First-principles data

[HSE06] In1 Nb1 O3 in Fd-3m, #227: volume = 15 Å³ per atom
[r2SCAN] Ag1 Al2 Zn1 in R-3m, #166, (10-14) surface: work function = 4.3 eV